{"formula": "a-In–Ga–Zn–O with cation ratio In:Ga:Zn = 1:4:1", "case": "13 O atoms (those within 4 Å of the defect) at an O vacancy holding one H (charge -1; as H on metal; the missing O was bonded to 1 In and 3 Ga; nearest metals Ga at 1.8 Å, Ga at 2.0 Å, In at 2.5 Å, Ga at 2.5 Å and Ga at 3.1 Å)", "xc": "DFT-r2SCAN", "remark": "not checked against measurements; a learned potential made the glass; metals trap two of the electrons, and in HSE06 such forms are almost never as stable as charge +1; without the cell's charged background, about 0.2 eV higher per unit of positive charge", "average O 1s XPS binding-energy shift (initial-state approximation, referenced to the same atoms without the defect) [eV]": -0.07}
{"formula": "a-In–Ga–Zn–O with cation ratio In:Ga:Zn = 2:1:2", "case": "11 non-hydroxyl O atoms (those within 4 Å of the defect) at interstitial H (charge +1; as a hydroxyl; nearest metals Zn at 2.4 Å, Zn at 2.4 Å, In at 2.5 Å, In at 2.6 Å and Ga at 2.7 Å)", "xc": "DFT-r2SCAN", "remark": "not checked against measurements; a learned potential made the glass; without the cell's charged background, about 0.2 eV higher per unit of positive charge", "average O 1s XPS binding-energy shift (initial-state approximation, referenced to the same atoms without the defect) [eV]": 0.22}
{"formula": "amorphous Ga-Zn oxide (Ga:Zn = 2:1)", "case": "11 O atoms (those within 4 Å of the defect) at an O vacancy holding one H (charge -1; as H on metal; the missing O was bonded to 2 Ga and 2 Zn; nearest metals Ga at 1.6 Å, Ga at 2.1 Å, Zn at 2.4 Å, Zn at 3.3 Å and Zn at 3.4 Å)", "xc": "DFT-r2SCAN", "remark": "not checked against measurements; a learned potential made the glass; metals trap two of the electrons; includes a lasting rearrangement of the glass; without the cell's charged background, about 0.2 eV higher per unit of positive charge", "average O 1s XPS binding-energy shift (initial-state approximation, referenced to the same atoms without the defect) [eV]": -0.03}
{"formula": "amorphous In-Ga-Zn oxide (In:Ga:Zn = 4:1:1)", "case": "13 O atoms (those within 4 Å of the defect) at an O vacancy holding one H (charge +1; as H on metal; the missing O was bonded to 4 In; nearest metals In at 2.1 Å, In at 2.2 Å, In at 2.3 Å, In at 2.8 Å and In at 3.8 Å)", "xc": "DFT-r2SCAN", "remark": "not checked against measurements; a learned potential made the glass; without the cell's charged background, about 0.2 eV higher per unit of positive charge", "average O 1s XPS binding-energy shift (initial-state approximation, referenced to the same atoms without the defect) [eV]": 0.11}
{"formula": "a-In–Ga–Zn–O with cation ratio In:Ga:Zn = 2:1:3", "case": "11 O atoms (those within 4 Å of the defect) at an O vacancy (charge +2; the missing O was bonded to 2 In and 2 Zn; nearest metals In at 2.3 Å, In at 2.6 Å, Zn at 2.7 Å, Zn at 3.0 Å and Zn at 3.1 Å)", "xc": "DFT-r2SCAN", "remark": "not checked against measurements; a learned potential made the glass; without the cell's charged background, about 0.2 eV higher per unit of positive charge", "average O 1s XPS binding-energy shift (initial-state approximation, referenced to the same atoms without the defect) [eV]": 0.24}
{"formula": "amorphous indium zinc oxide with an atomic In:Zn ratio of 2:1", "case": "11 O atoms (those within 4 Å of the defect) at an O vacancy (charge 0; the missing O was bonded to 1 In and 3 Zn; nearest metals Zn at 1.9 Å, In at 2.2 Å, Zn at 2.3 Å, Zn at 2.3 Å and In at 3.3 Å)", "xc": "DFT-r2SCAN", "remark": "not checked against measurements; a learned potential made the glass; includes a lasting rearrangement of the glass", "average O 1s XPS binding-energy shift (initial-state approximation, referenced to the same atoms without the defect) [eV]": -0.02}
{"formula": "amorphous gallium zinc oxide with an atomic Ga:Zn ratio of 1:2", "case": "14 O atoms (those within 4 Å of the defect) at an O vacancy holding one H (charge -1; as H on metal; the missing O was bonded to 1 Ga and 2 Zn; nearest metals Zn at 1.3 Å, Zn at 2.0 Å, Ga at 2.7 Å, Ga at 3.2 Å and Ga at 3.4 Å)", "xc": "DFT-r2SCAN", "remark": "not checked against measurements; a learned potential made the glass; metals trap two of the electrons, and in HSE06 such forms are almost never as stable as charge +1; without the cell's charged background, about 0.2 eV higher per unit of positive charge", "average O 1s XPS binding-energy shift (initial-state approximation, referenced to the same atoms without the defect) [eV]": -0.17}
{"formula": "amorphous indium zinc oxide with an atomic In:Zn ratio of 1:1", "case": "11 O atoms (those within 4 Å of the defect) at an O vacancy (charge +2; the missing O was bonded to 1 In and 2 Zn; nearest metals Zn at 2.0 Å, Zn at 2.1 Å, In at 2.2 Å, Zn at 3.4 Å and Zn at 3.6 Å)", "xc": "DFT-r2SCAN", "remark": "not checked against measurements; a learned potential made the glass; without the cell's charged background, about 0.2 eV higher per unit of positive charge", "average O 1s XPS binding-energy shift (initial-state approximation, referenced to the same atoms without the defect) [eV]": 0.15}
{"formula": "amorphous indium zinc oxide with an atomic In:Zn ratio of 1:3", "case": "16 O atoms (those within 4 Å of the defect) at an O vacancy with one H 3.2 Å away (charge -1; as H on metal; the missing O was bonded to 4 Zn; the metals nearest to the vacant site are Zn at 1.5 Å, Zn at 1.6 Å, Zn at 2.0 Å, Zn at 2.7 Å and Zn at 3.2 Å)", "xc": "DFT-r2SCAN", "remark": "not checked against measurements; a learned potential made the glass; it may ionize in a larger cell; metals trap two of the electrons, and in HSE06 such forms are almost never as stable as charge +1; without the cell's charged background, about 0.2 eV higher per unit of positive charge", "average O 1s XPS binding-energy shift (initial-state approximation, referenced to the same atoms without the defect) [eV]": -0.14}
{"formula": "amorphous gallium zinc oxide with an atomic Ga:Zn ratio of 1:1", "case": "11 non-hydroxyl O atoms (those within 4 Å of the defect) at interstitial H (charge -1; as a hydroxyl; nearest metals Zn at 2.3 Å, Zn at 2.5 Å, Zn at 2.6 Å, Zn at 2.6 Å and Ga at 2.8 Å)", "xc": "DFT-r2SCAN", "remark": "not checked against measurements; a learned potential made the glass; metals trap two of the electrons; without the cell's charged background, about 0.2 eV higher per unit of positive charge", "average O 1s XPS binding-energy shift (initial-state approximation, referenced to the same atoms without the defect) [eV]": -0.01}
{"formula": "amorphous indium gallium oxide with an atomic In:Ga ratio of 3:1", "case": "13 O atoms (those within 4 Å of the defect) at an O vacancy holding one H (charge +1; as H on metal; the missing O was bonded to 3 In and 1 Ga; nearest metals In at 2.0 Å, In at 2.1 Å, Ga at 2.1 Å, In at 2.7 Å and Ga at 3.7 Å)", "xc": "DFT-r2SCAN", "remark": "not checked against measurements; a learned potential made the glass; without the cell's charged background, about 0.2 eV higher per unit of positive charge", "average O 1s XPS binding-energy shift (initial-state approximation, referenced to the same atoms without the defect) [eV]": 0.15}
{"formula": "a-In–Ga–Zn–O with cation ratio In:Ga:Zn = 5:1:6", "case": "12 O atoms (those within 4 Å of the defect) at interstitial H (charge -1; as H on metal; nearest metals Zn at 1.6 Å, In at 2.0 Å, In at 3.3 Å, In at 3.3 Å and Zn at 3.4 Å)", "xc": "DFT-r2SCAN", "remark": "not checked against measurements; a learned potential made the glass; usually not the lowest form at this charge; without the cell's charged background, about 0.2 eV higher per unit of positive charge", "average O 1s XPS binding-energy shift (initial-state approximation, referenced to the same atoms without the defect) [eV]": 0.06}
{"formula": "amorphous In-Ga-Zn oxide (In:Ga:Zn = 5:1:3)", "case": "11 O atoms (those within 4 Å of the defect) at interstitial H (charge -1; as H on metal; nearest metals Zn at 1.7 Å, In at 1.9 Å, Zn at 2.5 Å, Ga at 2.9 Å and In at 3.2 Å)", "xc": "DFT-r2SCAN", "remark": "not checked against measurements; a learned potential made the glass; usually not the lowest form at this charge; without the cell's charged background, about 0.2 eV higher per unit of positive charge", "average O 1s XPS binding-energy shift (initial-state approximation, referenced to the same atoms without the defect) [eV]": -0.15}
{"formula": "amorphous gallium zinc oxide with an atomic Ga:Zn ratio of 5:1", "case": "10 O atoms (those within 4 Å of the defect) at interstitial H (charge -1; as H on metal; nearest metals Ga at 1.6 Å, Zn at 2.2 Å, Zn at 2.8 Å, Ga at 2.9 Å and Ga at 3.0 Å)", "xc": "DFT-r2SCAN", "remark": "not checked against measurements; a learned potential made the glass; usually not the lowest form at this charge; without the cell's charged background, about 0.2 eV higher per unit of positive charge", "average O 1s XPS binding-energy shift (initial-state approximation, referenced to the same atoms without the defect) [eV]": 0.03}
{"formula": "amorphous In-Ga-Zn oxide (In:Ga:Zn = 3:2:1)", "case": "13 O atoms (those within 4 Å of the defect) at an O vacancy holding one H (charge +1; as H on metal; the missing O was bonded to 1 In, 1 Ga and 1 Zn; nearest metals Ga at 1.7 Å, In at 2.0 Å, Zn at 3.2 Å, Ga at 3.2 Å and In at 3.7 Å)", "xc": "DFT-r2SCAN", "remark": "not checked against measurements; a learned potential made the glass; includes a lasting rearrangement of the glass; without the cell's charged background, about 0.2 eV higher per unit of positive charge", "average O 1s XPS binding-energy shift (initial-state approximation, referenced to the same atoms without the defect) [eV]": 0.07}
{"formula": "amorphous In-Zn oxide (In:Zn = 5:1)", "case": "18 non-hydroxyl O atoms (those within 4 Å of the defect) at an O vacancy holding two H (charge +2; as one H on metal and a hydroxyl; the missing O was bonded to 3 In; nearest metals In at 2.0 Å, In at 2.3 Å, In at 2.7 Å, Zn at 2.8 Å and In at 3.5 Å)", "xc": "DFT-r2SCAN", "remark": "not checked against measurements; a learned potential made the glass; without the cell's charged background, about 0.2 eV higher per unit of positive charge", "average O 1s XPS binding-energy shift (initial-state approximation, referenced to the same atoms without the defect) [eV]": 0.18}